An O atom (bonded to 1 In, 1 Ga and 1 Zn; 3.22 Å from the defect) at an O vacancy (charge +2; the missing O was bonded to 1 In, 2 Ga and 1 Zn; nearest metals Ga at 2.4 Å, Zn at 2.5 Å, In at 2.5 Å, Ga at 2.8 Å and Ga at 3.6 Å) in a-InGaZnO (In:Ga:Zn = 1:2:1) was studied in HSE06 on r2SCAN geometries (remark: such values missed their lab check; a learned potential made the glass), where its C_Q (e²qQ/h) of ¹⁷O equals 5.12 MHz.
Within ωB97M-V//ωB97X-D3(BJ), gas-phase negative ion formation via e⁻ + SnCl2(OH) → SnCl(OH)⁻ + Cl (remark: not checked against measurements) is found to have a thermodynamic threshold (T = 0 K) of 0.71 eV.
Within HSE06 + Boltzmann transport with a constant mean free path, KCu4S3 (potassium copper sulfide) (P4/mmm) (r2SCAN structure) (remark: the same calculation in r2SCAN missed its lab check; so anisotropic that a polycrystal's value can lie far from the mean) is found to have a single-band carrier concentration at 295 K from the absolute value of the mean R_H of 0.655 ×10²² cm⁻³ and a Hall mobility per nanometre of carrier mean free path (T = 295 K) of 3.15 cm²/Vs.
A C atom (bonded to H and 2 C; one of 3 alike) of intact adsorbed pyridine on fluorinated monoclinic HfO2(-111) with a surface F density of 18.3 × 10¹⁴ cm⁻² (coverage 0.76 per nm²) was studied in PBEsol ΔSCF on r2SCAN+rVV10 geometries (remark: not checked against measurements; the surface is metastable, as it has a lower form; a bond of the surface opens), where its core-level C 1s binding-energy shift (relative to C bonded to H and 2 C in gaseous pyridine, 1.39 and 1.39 Å from its heavy neighbours) equals 0.62 eV.
Within PBE0-D3(BJ)/SMD//B3LYP-D4 with no outer waters, the aqueous conversion of [Cu(C2H2N3)(H2O)4]⁺ (square pyramidal, doublet, ligand bound by 1 ring N) to [Cu(C2H2N3)(H2O)5]⁺ (octahedral, doublet, ligand bound by 1 ring N) (balanced by liquid water; ligand, in any protonation state: 1,2,3-triazole) (remark: not checked against measurements) is found to have a standard Gibbs energy change at 25 °C of 3.6 kJ/mol.
The Sn_As defect in zinc-blende AlAs (F-43m) (with the pure elements as reservoirs) was studied in rev-vdW-DF2 with HSE06 band edges (remark: not checked against measurements), where its ΔH_f (E_F = E_VBM + E_g/2) equals 2.51 eV and its q minimizing the formation energy E_f(q) at E_F = E_g/2 above the VBM equals -1 e.
wurtzite AlN with Ca on 16.7% of the cation sites and Si on 16.7% of the cation sites ((0001) film at +2% biaxial strain, one quasi-random Al32Ca8Si8N48 cell) was studied in r2SCAN+rVV10, where its mean Bader charge on Al atoms equals 2.49 e, its mean Bader charge on Ca atoms equals 1.44 e, its mean Bader charge on Si atoms equals 3.11 e and its mean Bader charge on N atoms equals -2.42 e.
Tetrakis(tert-butoxo)hafnium adsorbed on a full inhibitor layer of butanethiol (bound by BuSH → C4H9* + S* + ½ H2; 2.7 per nm²), less one molecule per cell, on bare W(110) (1.48 nm² cell) was studied in rev-vdW-DF2//r2SCAN+rVV10 (remark: not checked against measurements), where its adsorption energy for molecular (undissociated) adsorption, negative if favourable equals -1.03 eV.